Computed values

rev-vdW-DF2 gives CdSc4Te7 (P-3m1) (on the lattice of GeSc4Te7) a computed direct band gap of 1.078 eV. HSE03 gives GeBi₃SbS₇ (No. 156) (remark: doubtful: the step to a band edge, which was taken from another method's bands, may not hold here) a computed bandgap of 0.89 eV. Stillinger-Weber (force field) gives CdHg₅S₆ (No. 6) (-2.25% (001) biaxial strain) a strain-induced change in total energy of 9.591 meV per atom and an average in-plane normal stress (+ tensile, − compressive) of -2.773 GPa. PW91 predicts that NbZrSi₂O₈ (No. 82) (remark: doubtful) has an average DOS within approximately ±0.4 eV of the Fermi level of 0.243 states/eV per atom. MACE-MPA-0 (machine-learned potential) predicts that In7P3Sb4 (Imm2) (-0.5% uniaxial strain along [100]) has an average volume per atom of 31.7 Å³/atom. DFT (PBEsol) predicts that SrCaGa₂H₂F₈ (No. 139) (+2% biaxial (100) strain at constant perpendicular cell length) has a mean NN distance of 1.944 Å, a minimum distance from F to its nearest neighbors of 1.940 Å and a largest F–ligand distance in the first coordination shell of 1.944 Å. DFT (r2SCAN) gives Cd₃SSe₂ (No. 119) an average volume per atom of 27.7 Å³/atom. LDA (VWN) gives IrFe₃ (No. 65) (P = 4 GPa) an average DOS within approximately ±0.2 eV of the Fermi level of 1.105 states/eV per atom, a mean carrier speed at the Fermi energy of 2.961 10⁵ m/s, a spin polarisation near the Fermi level of -8.67 % and a maximum atom-resolved spin moment of 2.592 μ_B. DFT (PBEsol) predicts that AuCu7O4 (P2/m) has an enthalpy of formation of -0.35 eV per atom. DFT (PBE) predicts that CoPtPdMn (No. 47) (-1.6% [010] uniaxial strain) has a magnetic moment per atom of 0.00 μ_B/atom. DFT (PBE) gives face-centered cubic Cu an average DOS within approximately ±0.2 eV of the Fermi level of 0.305 states/eV per atom, a mean carrier speed at the Fermi energy of 10.89 10⁵ m/s, a G_VRH of 50.28 GPa, a Young's modulus (Voigt–Reuss–Hill average) of 134.6 GPa, an elastic stiffness c11 of 173.3 GPa and an elastic stiffness c12 of 121.1 GPa. Measurements on it find a shear modulus of 48.3 GPa (fcc), a Young's modulus of 125 GPa (fcc), a C11 of 168.3 GPa (single crystal, 298 K) and a C12 of 121 GPa (fcc, single crystal, 298 K). DFT (PBE) predicts that Ba₂ScTaO₆ (No. 123) has a crystal density of 6.933 g cm⁻³, a mean NN distance of 2.183 Å, a lattice parameter a of 4.127 Å, a length of lattice vector c of 8.389 Å and an average nearest-neighbor distance at the 6-coordinate Sc site of 2.120 Å.